Sr$_2$SiF$_8$ (space group C2/m, monoclinic), uniaxially strained by +1% along [001] by TM → E$_{strain}$ 0.276 meV/atom, σ (uniaxial, tension positive) 1.147 GPa
Mo$_2$CrS$_2$Se$_4$ (space group P3m1, trigonal), ε$_{biax}$ = -2% in the (0001) plane by DFT (LDA) (remark: not the ground state; doubtful) → E$_{strain}$ 11.71 meV/atom, average in-plane stress (tensile positive) -5.167 GPa